{"formula": "SiH3N(CH3)2/C49-TiSi2(021) (Si-terminated, a < c < b)", "xc": "rev-vdW-DF2", "remark": "the surface itself rearranges", "nearest surface Si distance from adsorbate N [Å]": 1.90, "nearest surface Ti distance from adsorbate Si [Å]": 2.63, "d_min(Si_ads-Si_surf) [Å]": 2.83, "nearest surface Ti distance from adsorbate H [Å]": 1.85, "r(C–N) within the adsorbate [Å]": 1.49, "r(N–Si) within the adsorbate [Å]": 1.97}
{"formula": "zinc- and silicon-codoped wurtzite AlN, with 8.33% and 8.33% of cation sites occupied, respectively", "case": "(0001) film, -1% biaxial strain, Al40Zn4Si4N48 SQS cell, homogeneous polarization switching via the h-BN-like structure", "xc": "r²SCAN", "remark": "not checked against measurements", "barrier height for polarization switching [meV per formula unit]": 534.1, "energy of the polarization-reversed state with respect to the starting state, for a fixed dopant arrangement [meV per formula unit]": 0.8, "spontaneous polarization Ps (half the switched charge along c) [μC/cm²]": 140.8}